Task: estimate the r2SCAN result for the (11-20) surface of Ag2PdSn [P3m1] (4.6 Å film) (remark: doubtful: it includes the strain energy of another functional's geometry).
Answer: γ_surf 0.78 J/m^2

Task: estimate the PET-OMat-S+D3(BJ) (machine-learned potential) result for a (010)-oriented surface of Zn2SO [Cm, monoclinic] (5.2 Å slab).
Answer: γ_surf 0.80 J/m^2

Q: What does LDA give for a (10-10)-oriented surface of Mo3CrN4 [P-3m1, trigonal] (7.4 Å slab) (remark: doubtful: it includes the strain energy of another functional's geometry)?
A: The γ_surf is 2.62 J/m^2.

Task: estimate the MACE-MPA-0 (machine-learned potential) result for a (11-20)-oriented surface of GaAlNP [R3m, rhombohedral] (7.1 Å slab).
Answer: γ_surf 0.59 J/m^2

Task: estimate the PBEsol result for a (11-20)-oriented surface of hexagonal close-packed Y (3.6 Å slab).
Answer: γ_surf 1.20 J/m^2

Q: What does SevenNet-l3i5 (machine-learned potential) give for a (110)-oriented surface of CaC2-I (16.2 Å slab)?
A: The γ_surf is 0.33 J/m^2.

Task: estimate the r2SCAN result for the (100) surface of ZrO2 [C2/m] (19.0 Å film).
Answer: γ_surf 1.01 J/m^2
As measured, ZrO2 (amorphous) has a mean surface energy of 0.7 J/m² (surface enthalpy, derived from calorimetric data).

Q: What does r2SCAN give for a (11-20)-oriented surface of BaSn5 [P6/mmm, hexagonal] (8.0 Å slab)?
A: The γ_surf is 0.49 J/m^2.

Task: estimate the PBEsol result for a (001)-oriented surface of ordered Zr0.5Ti0.5O2 [C2/m, monoclinic] (7.2 Å slab).
Answer: γ_surf 1.38 J/m^2

Q: What does PBE give for a (10-10)-oriented surface of MgS [P63mc, hexagonal] (3.5 Å slab)?
A: The γ_surf is 0.72 J/m^2.

Task: estimate the PW91 result for a (001)-oriented surface of tetragonal WSi2 [I4/mmm, tetragonal] (7.8 Å slab) (remark: doubtful: it includes the strain energy of another functional's geometry).
Answer: γ_surf 2.36 J/m^2

Task: estimate the rigid-ion Morse (force field) result for a (010)-oriented surface of ZrGeO4 [Cmmm, orthorhombic] (10.0 Å slab).
Answer: γ_surf 2.19 J/m^2